Calculated properties

hexagonal scandium platinum selenide (Sc6PtSe2) (space group P-62m), (10-10) slab, 12.9 Å film | MS-B86bl | theoretical band gap 0.0 eV
monoclinic nickel tungsten oxide (NiWO4) (space group P21/c), (001) slab, 5.0 Å film | PBEsol+U | magnetic moment 0.3 μB per atom
rhombohedral Mo3As2P (space group R32) | SevenNet-l3i5 (machine-learned potential) | shear modulus (Hill average) 59.86 GPa | Young's modulus (Hill average) 160.1 GPa | highest zone-centre vibration of the computed cell 310.6 cm⁻¹ | energy of mixing from MoP and MoAs in the P-6m2 structure 17.26 meV/atom | Poisson's ratio (Hill average) 0.337 | longitudinal speed of sound in a polycrystal 5.458 km/s
hexagonal Cr2N | HISS+SOC | density of states within about 0.4 eV of the Fermi level 0.286 states/eV per atom